{"compound": "trigonal Co1 Cu1 Ni2 Sn4", "space_group": "P-3m1", "system": "with the lattice vectors of Ni2AuCuSn4", "method": "SCAN+rVV10", "N(E) within ~0.2 eV of EF [states/eV per atom]": 0.625}
{"compound": "hexagonal Ag3 Cd1", "space_group": "P63/mmc", "system": "+1.5% isotropic strain within the (0001) plane", "method": "HSE06", "N(E) within ~0.2 eV of EF [states/eV per atom]": 0.208}
{"compound": "rhombohedral Al1 B1 Ga3 Sb5", "space_group": "R3m", "method": "PBEsol", "N(E) within ~0.2 eV of EF [states/eV per atom]": 0.036, "Hill shear modulus [GPa]": 33.34, "polycrystalline Young's modulus (Hill) [GPa]": 83.87, "elastic constant C11 [GPa]": 102.4, "elastic constant C12 [GPa]": 35.06, "elastic constant C13 [GPa]": 30.09}
{"compound": "monoclinic Al5 Ni1 Ti1 W1", "space_group": "P2", "method": "r2SCAN", "N(E) within ~0.2 eV of EF [states/eV per atom]": 0.559}